When the reaction HfCp(NMe2)3 → C11H22HfN3* + H* (by C-H scission; HfCp(NMe2)3 = (cyclopentadienyl)tris(dimethylamido)hafnium) at a full inhibitor layer of butanethiol (bound by BuSH → C4H9S* + ½ H2; 5.7 per nm²), less one molecule per cell, on Ru(0001) (clean surface) (1.57 nm² cell) is calculated with optB88-vdW//r2SCAN+rVV10 (remark: not checked against measurements; a higher saddle may lie on the way; an unconfirmed saddle), the ETS relative to the separated reactants is 1.59 eV, the reaction barrier from the adsorbed state is 2.51 eV and the increase in TS energy caused by the inhibitor, relative to the uninhibited surface, each at its best site is 3.76 eV.
When the reaction N-H* + HfCl4 → N-HfCl3* + HCl at a full inhibitor layer of trichloro(propyl)silane (bound by Si(nPr)Cl3 + H* → SiC3H7Cl2* + HCl; 2.6 per nm²), less one molecule per cell, on amorphous Si3N4 with 4.3 NH2 and 4.3 NH per nm² (1.16 nm² cell) is calculated with HSE06-D3(BJ)//r2SCAN+rVV10 (remark: not checked against measurements; an unconfirmed saddle; its edge-sharing tetrahedra may be unusually reactive; one patch of a glass that a learned potential made; the slab has a lower form), the ETS relative to the separated reactants is 0.85 eV, the reaction barrier from the adsorbed state is 1.50 eV and the increase in TS energy caused by the inhibitor, relative to the uninhibited surface, each at its best site is 2.35 eV.
When the reaction [C2H3O2]* + HfCl4 → Cl* + [C2H3O2]HfCl3* at a full inhibitor layer of acetic acid (bound by AcOH → C2H3O2* + ½ H2; 6.7 per nm²) on Cu(111) (clean surface) (1.48 nm² cell) is calculated with optB88-vdW//r2SCAN+rVV10 (remark: not checked against measurements), the ETS relative to the separated reactants is -0.44 eV, the reaction barrier from the adsorbed state is 0.50 eV and the adsorbed-product state energy with respect to the isolated reactants is -1.17 eV.
When the reaction [S]* + Ta(NMe2)5 → NMe2* + [S]Ta(NMe2)4 (Ta(NMe2)5 = pentakis(dimethylamido)tantalum) at a full inhibitor layer of butanethiol (bound by BuSH → C4H9* + S* + ½ H2; 2.7 per nm²) on W(110) (clean surface) (1.48 nm² cell) is calculated with r2SCAN+rVV10 (remark: not checked against measurements), the ETS relative to the separated reactants is 1.90 eV, the reaction barrier from the adsorbed state is 2.86 eV and the ΔE, separated reactants → separated products is 3.41 eV.
We ran r2SCAN+rVV10 on the reaction AsH3(g) → AsH2* + H* (dissociative adsorption) at the two atoms of one dimer (bare Ge and bare Ge) on bare silicon (001) wafer surface, 2×1 reconstructed (2.36 nm² cell) (remark: this method missed its lab check on barriers) and found that its ETS relative to separated reactants is -0.17 eV and its reverse barrier is 1.68 eV.
When the reaction O-H* + HfCl4 → O-HfCl3* + HCl at a full inhibitor layer of butanethiol (bound by BuSH + OH* → C4H9S* + H2O; 5.2 per nm²), less one molecule per cell, on amorphous InGaZnO4 with 6.9 OH per nm² (1.16 nm² cell) is calculated with r2SCAN+rVV10 (remark: not checked against measurements; from a constrained structure, not a true saddle; one patch of a glass that a learned potential made; the slab has a lower form; the true top may be higher), the ETS relative to the separated reactants is -0.37 eV, the reaction barrier from the adsorbed state is 0.61 eV and the increase in TS energy caused by the inhibitor, relative to the uninhibited surface, each at its best site is 1.46 eV.
We ran ωB97M-V//r2SCAN+rVV10 on the reaction Ru(PhEt)(Et-chd) → Ru(PhEt)* + Et-chd (with further changes of bonds; Ru(PhEt)(Et-chd) = (1-ethyl-1,4-cyclohexadiene)(ethylbenzene)ruthenium) on a-SiO2 (4.1 OH/nm²) (1.45 nm² cell) (remark: r2SCAN+rVV10 missed its lab check on barriers; a higher saddle may lie on the way; a lower path may exist; one patch of a glass that a learned potential made; other bonds change too; the products lie above the transition state; the slab has a lower form) and found that its ETS relative to the separated reactants is 0.39 eV.
We ran HSE06-D3(BJ)//r2SCAN+rVV10 on the reaction Hf(NEtMe)4 → HfC12H32N4(H)* (in which the surface's O-H bond parts, with what it took from the surface in brackets; Hf(NEtMe)4 = tetrakis(ethylmethylamido)hafnium) at a full inhibitor layer of butylphosphonic acid (bound by BuPO3H2 + OH* → PC4H10O3* + H2O; 3.3 per nm²), less one molecule per cell, on a-HfO2 (6.7 OH/nm²) (1.19 nm² cell) (remark: not checked against measurements; from a constrained structure, not a true saddle; one patch of a glass that a learned potential made) and found that its ETS relative to the separated reactants is -1.33 eV and its increase in TS energy caused by the inhibitor, relative to the uninhibited surface, each at its best site is 0.42 eV.
When the reaction [C2H5O]* + Mo(NtBu)2(NMe2)2 → NMe2* + [C2H5O]Mo(NtBu)2(NMe2) (Mo(NtBu)2(NMe2)2 = bis(tert-butylimido)bis(dimethylamido)molybdenum) at a full inhibitor layer of ethanol (bound by EtOH → C2H5O* + ½ H2; 6.7 per nm²), less one molecule per cell, on TiN (100), bare (1.78 nm² cell) is calculated with optB88-vdW//r2SCAN+rVV10 (remark: not checked against measurements; from a constrained structure, not a true saddle), the ETS relative to the separated reactants is 1.87 eV and the reaction barrier from the adsorbed state is 2.78 eV.
We ran r2SCAN+rVV10 on the reaction O-H* + SiH3Cl → O-SiH3* + HCl on a-Al2O3 (7.2 OH/nm²) (1.11 nm² cell) (remark: this method missed its lab check on barriers; a higher saddle may lie on the way; one patch of a glass that a learned potential made; other bonds change too; the saddle may be that of another motion; the slab has a lower form) and found that its ETS relative to the separated reactants is -0.43 eV.
We ran HSE06-D3(BJ)//r2SCAN+rVV10 on the reaction O-H* + Ru(EtCp)2 → O-Ru(EtCp)* + EtCpH (Ru(EtCp)2 = bis(ethylcyclopentadienyl)ruthenium) at a full inhibitor layer of butylphosphonic acid (bound by BuPO3H2 + OH* → PC4H10O3* + H2O; 1.4 per nm²), less one molecule per cell, on amorphous WO3, OH coverage 4.1 nm⁻² (native WOx model) (1.46 nm² cell) (remark: not checked against measurements; from a constrained structure, not a true saddle; one patch of a glass that a learned potential made) and found that its ETS relative to the separated reactants is 0.05 eV, its reaction barrier from the adsorbed state is 1.54 eV and its increase in TS energy caused by the inhibitor, relative to the uninhibited surface, each at its best site is 0.18 eV.
We ran ωB97M-V//r2SCAN+rVV10 with a CCSD(T) cluster correction on the reaction O-H* + Ge2H6 → O-GeH3* + GeH4 on amorphous Si2N2O surface model with NH2, OH and NH groups at respective areal densities of 1.7, 3.4 and 3.4 nm⁻² (1.18 nm² cell) (remark: r2SCAN+rVV10 missed its lab check on barriers; a lower path may exist; its edge-sharing tetrahedra may be unusually reactive; one patch of a glass that a learned potential made; the saddle may be that of another motion; the slab has a lower form) and found that its ETS relative to the separated reactants is 1.37 eV.
When the reaction Hf(NMe2)4 → Hf(NMe2)3* + NMe2* (Hf(NMe2)4 = tetrakis(dimethylamido)hafnium) at a full inhibitor layer of ethanol (bound by EtOH → C2H5O* + ½ H2; 5.9 per nm²) on Mo(110) (clean surface) (1.54 nm² cell) is calculated with optB88-vdW//r2SCAN+rVV10 (remark: not checked against measurements), the ETS relative to the separated reactants is 2.37 eV, the reaction barrier from the adsorbed state is 3.24 eV and the increase in TS energy caused by the inhibitor, relative to the uninhibited surface, each at its best site is 5.12 eV.
We ran r2SCAN+rVV10 on the reaction B-O + NH3 → B-NH2 + H-O of one molecule with one B-O bond in borophosphosilicate glass with three B and two P to 14 Si (modelled as Si28B6P4O75) (at one 1.37 Å bond picked for a low transition state, with the attacked B bonded to 3 O, and the leaving O to 1 B and 1 Si at an angle of 144° to the bond) (remark: barely checked against measurements; the glass is a bond-switching model; other bonds change too; probably about 0.2 eV too low, to judge by coupled cluster on molecules; the highest of 3 saddles) and found that its energy of the transition state with respect to the separated reactants (free molecule and glass) is 0.32 eV and its activation energy relative to the molecule's lowest-energy state next to the bond is 0.85 eV.
When the reaction PH3(g) → PH2* + H* (dissociative adsorption) at the two atoms of one dimer (bare Si and bare Si) on clean Si(001)-2x1, one subsurface C just under the site (2.36 nm² cell) is calculated with rev-vdW-DF2//r2SCAN+rVV10 (remark: r2SCAN+rVV10 missed its lab check on barriers), the ETS relative to separated reactants is -0.40 eV and the reverse barrier is 1.93 eV.
When the reaction Ti-O + NH3 → Ti-NH2 + H-O of one molecule with one Ti-O bond in non-crystalline TiO2 (at one 1.82 Å bond picked as typical, with the attacked Ti bonded to 5 O, and the leaving O to 2 Ti at an angle of 146° to the bond) is calculated with PBE0-D3(BJ) on r2SCAN+rVV10 geometries (remark: barely checked against measurements; a learned potential made the glass; other bonds change too; probably about 0.2 eV too low, to judge by coupled cluster on molecules; the search is unsure in glasses with a metal; the attacked bond doesn't fully break), the energy of the transition state with respect to the separated reactants (free molecule and glass) is 2.12 eV and the activation energy relative to the molecule's lowest-energy state next to the bond is 1.00 eV.
When the reaction SiH2(g) + H* → SiH3* (insertion in a surface bond) at a surface Ga atom on H-covered GaN(0001) (H on three top atoms in four, 1.05 nm² cell) is calculated with HSE06-D3(BJ)//r2SCAN+rVV10 (remark: not checked against measurements; a structure isn't fully relaxed), the ETS relative to separated reactants is -1.52 eV.
When the reaction Si-O + H2 → Si-H + H-O of one molecule with one Si-O bond in organosilicate glass (SiCOH) with one methyl group to each Si (modelled as Si22C22O33H66) (at one 1.63 Å bond picked for a low transition state, with the attacked Si bonded to 3 O and 1 C, and the leaving O to 2 Si at an angle of 132° to the bond) is calculated with r2SCAN+rVV10 (remark: barely checked against measurements; the glass is a bond-switching model; probably about 0.2 eV too low, to judge by coupled cluster on molecules), the energy of the transition state with respect to the separated reactants (free molecule and glass) is 2.45 eV and the activation energy relative to the molecule's lowest-energy state next to the bond is 2.55 eV.